Computed values

1. scandium indium gallium nitride (Sc3In2GaN6) in P3m1: PET-OMAD-S (machine-learned potential) shear modulus (VRH average) 112.1 GPa, VRH-averaged elastic modulus E 280.9 GPa, elastic stiffness constant C11 362.2 GPa, elastic stiffness constant C12 122.0 GPa, elastic stiffness constant C13 90.41 GPa, elastic stiffness constant C33 375.2 GPa
2. Ga3In3As2Sb4 in Cm: PET-OMAD-S (machine-learned potential) shear modulus (VRH average) 22.75 GPa, VRH-averaged elastic modulus E 58.82 GPa